First-principles data

At the PBEsol level, a 2D sheet of SnGeHf2O6 (remark: doubtful: the cell and its end members may not have kept one structure) shows an energy of mixing from SnHfO3 and GeHfO3 as such sheets of -0.608 meV/atom.